Calculated properties

compound	case	functional	remark	shortest P-W distance [Å]	Bader charge of the P solute [e]	expansion normal to the boundary, relative to the clean one [Å]
P at the symmetric Σ5 (310)[001] tilt GB in W (bcc)	solute in interstitial positions, 6.3 per nm² of boundary area	DFT (r2SCAN)	the solute changed the boundary's structure	2.42	-1.25	0.42